Calculated properties

formula & space group & system & functional & remark & calculated band gap [eV] \\
\hline
Hf$_{6}$Nb$_{30}$C$_{37}$ (hafnium niobium carbide) & P-31m & NSP calculation & r2SCAN meta-GGA & - & 0.00 \\
AcTe$_{2}$S & Cmcm & - & HSE06 hybrid DFT & - & 0.00 \\
Ti3O3N2 & Cmcm & - & r2SCAN meta-GGA & - & 1.86 \\
Ba$_{15}$Zr$_{4}$Ti$_{12}$GeO$_{48}$ & R3m & NSP calculation & HSE06 hybrid DFT & - & 3.74 \\
Ca$_{4}$ZnO$_{5}$ (calcium zinc oxide) & I4 & - & DD-r2SCANH with spin-orbit coupling & - & 6.22 \\
AlSbO$_{4}$ & Cmmm & - & HSE06 hybrid DFT & - & 3.83 \\
intermetallic La$_{2}$Ir$_{2}$Ga & Cmce & - & r2SCAN meta-GGA & - & 0.00 \\
intermetallic Nb$_{6}$InBi & Pm-3 & - & r2SCAN meta-GGA & - & 0.00 \\
Cu$_{7}$AuGa$_{8}$O$_{16}$ (copper gold gallium oxide) & C2/m & - & r2SCANh & - & 2.04 \\
YWC$_{2}$ (yttrium tungsten carbide) & Pnma & - & DFT (PBEsol) & - & 0.00 \\
Lu2CTe & P63/mmc & - & HSE06 hybrid DFT & - & 0.00 \\
CuGaTeS & I212121 & - & HSE06 hybrid DFT & - & 1.36 \\
ErPSe4 & P-1 & - & HSE06 hybrid DFT & 4f levels left out & 2.01 \\
Sr$_{32}$HfV$_{7}$N$_{32}$ (strontium hafnium vanadium nitride) & P1 & - & HSE06 hybrid DFT & - & 0.71 \\
MgNi$_{5}$As$_{2}$ (magnesium nickel arsenide) & Immm & - & DFT (PBEsol) & - & 0.00 \\
Cs16Hg8I7Br24Cl & Cm & - & HSEsol & - & 3.55 \\